crystal  symmetry  theory  result  experiment
RbReO₄  No. 60  r²SCAN  formation energy -2.03 eV per atom  RbReO4 (I41/a): formation enthalpy = -256.9 kcal/mol (298 K)
Zn₄PSeSBr  No. 82  the study of doping limits (r²SCAN, against HSE06's band edges)  p-type doping limit above the valence-band top 1.12 eV; n-type doping limit below the conduction-band bottom 1.02 eV; lower doping limit 1.02 eV  -